Crystal & Symmetry & Functional & Remark & Enthalpy of formation [eV atom⁻¹] \\
\hline
ScRbGeBr$_6$ & P312, No. 149 & PET-OMat-S (machine-learned potential) & - & -1.53 \\
Rh$_9$TaZr$_2$ & P-3m1, No. 164 & r2SCAN & - & -0.72 \\
ordered K$_{0.5}$Rb$_{1.5}$GeAs$_2$ & Cm, No. 8 & AM05 & doubtful: it includes the strain energy of another functional's geometry & -0.45 \\
InNb$_6$Ti & Pm-3, No. 200 & SevenNet-0 (machine-learned potential) & - & 0.02 \\
Co$_2$RbP$_2$ & I4/mmm, No. 139 & r2SCAN & - & -0.59 \\
Ti3C2 & R3m & r2SCAN & - & -0.87 \\
Hf2Zr2TiCrN6 & C2 & r2SCAN+rVV10 & not the ground state; doubtful: it includes the strain energy of another functional's geometry & -1.76 \\
Nb2MoIr & Fm-3m & PET-OMAD-S (machine-learned potential) & - & -0.28 \\